Within r2SCAN, Cd6Mg5 (Cmmm) is found to have a width of the photon-energy interval showing hyperbolic behaviour of 0.00 eV, a CIELAB chroma C*_ab of 0.0, a perceptual lightness L* of 94, an a* (+ red, − green) of 0.00, a CIE 1976 colour parameter b* of 0.0 and a lowest principal plasma energy of 5.60 eV.
Within r2SCAN, Ga4Co5Fe (P4/mmm) is found to have a width of the photon-energy interval showing hyperbolic behaviour of 0.00 eV, a CIELAB chroma C*_ab of 2, a perceptual lightness L* of 77, an a* (+ red, − green) of -2, a CIE 1976 colour parameter b* of 1 and a lowest principal plasma energy of 2.29 eV.
WC-type MoN (P-6m2) was studied in r2SCAN, where its width of the photon-energy interval showing hyperbolic behaviour equals 0.00 eV, its CIELAB chroma C*_ab equals 17, its perceptual lightness L* equals 70, its a* (+ red, − green) equals 12, its CIE 1976 colour parameter b* equals 12 and its lowest principal plasma energy equals 7.36 eV.
SnRh2La2 (C2/c) was studied in r2SCAN, where its width of the photon-energy interval showing hyperbolic behaviour equals 0.00 eV, its CIELAB chroma C*_ab equals 1, its perceptual lightness L* equals 76, its a* (+ red, − green) equals 1, its CIE 1976 colour parameter b* equals 0.0 and its lowest principal plasma energy equals 2.37 eV.